Computed values

Compound & System & Functional & Remark & Result \\
\hline
the (012) twin boundary in monoclinic HfO2 & - & r²SCAN & not checked against measurements; a lower structure may exist; may depend on the cell's size; the boundary is a wide layer & grain boundary energy 1.584 J/m2; grain boundary excess volume per unit area 0.61 angstrom \\
gas-phase reaction ZnH(OSiMe3) → ZnH + OSiMe3 & - & a collision-limit estimate on ωB97M-V//PBE0-D3(BJ) & not checked against measurements; unsure, as CCSD(T) disagrees & upper-limit estimate of log10(k_∞ / s⁻¹) at T = 200 °C -31.5; upper-limit estimate of log10(k_∞ / s⁻¹) at T = 300 °C -22.9; upper-limit estimate of log10(k_∞ / s⁻¹) at T = 400 °C -16.9 \\
ZrO2 in the tetragonal P42/nmc structure with Be replacing 3.12% of the cations, charge-balanced by vacancies on 1.56% of the O sites & 0% biaxial strain relative to the polar phase's (111) plane, lowest-energy orientation for this phase, one Zr31BeO63 SQS cell & r²SCAN & not checked against measurements & mean high-frequency relative permittivity 4.98 \\
amorphous InGaZnO_x (In/Ga/Zn molar ratio 2/1/1) & O atom (bonded to 2 In, 1 Ga and 1 Zn at 1.93 to 2.16 Å) (the lower in coupling of 2 such), undefected host, quenched structure no. 2 & r²SCAN & such values missed their lab check; a learned potential made the glass & ¹⁷O NMR quadrupolar coupling parameter C_Q -2.35 MHz; quadrupolar asymmetry 0.17 \\
subsurface interstitial H under the Rh(111) surface & the most weakly bound atom of an adsorbed layer of 10.6 H atoms/nm² (6 per cell), with the others left on the surface, most stable site 2.15 to 4.3 Å deep & rev-vdW-DF2 & this method missed its lab check on pure metals & relative energy (on-surface hydrogen taken as zero) 0.79 eV \\
a-InGaZnO4 (cooling rate 3 K/ps) & O atom (neighbours Ga at 1.84 Å (which has 4 O), Ga at 1.85 Å (5 O), Zn at 2.04 Å (4 O)), quenched, defect-free, sample ID 4, 1 eV broadening applied, energy calibrant: measured ZnO peak & r²SCAN with a full core hole & not checked against measurements; a learned potential made the glass & σ_peak (O K-edge absorption, 1st of 2 peaks) 1.40 Mb; O K-edge XAS peak cross-section (peak 2 of 2) 1.27 Mb \\
the gas-phase reaction Al(CH3CH(CH2)CH3)2(CH2CHCH2) → Al(CH3CH(CH2)CH3)(CH2CHCH2)(CH3) + CH3CHCH2 & - & r²SCAN+rVV10//PBE0-D3(BJ) & not checked against measurements & heat of reaction, ΔH, at 298 K 80.1 kJ/mol \\
Ir(111), with a quarter layer of O in fcc hollows (2×2) & W atom (in C4O4W; bonded to 4 C, and to O and 2 Ir of the surface) of reacted W(CO)6 (split into C4O4W (on Ir and O) and 2 × CO (on Ir)), coverage 0.98 per nm² & r²SCAN ΔSCF on r²SCAN+rVV10 geometries & its lab check passed, but had no case like this; its calibration, in a metal, may not carry over; other products may be lower; less sure for a transition metal in a compound & binding energy of the W 4f7/2 photoemission line (zero at the Fermi level, calibrated using one measured line) 31.01 eV \\